Calculated properties

Formula  Space group  Functional  Energy of the dominant peak in the electron energy-loss spectrum from time-dependent DFT [eV]
manganese titanium oxide MnTiO4  No. 14  time-dependent r2SCAN  27.7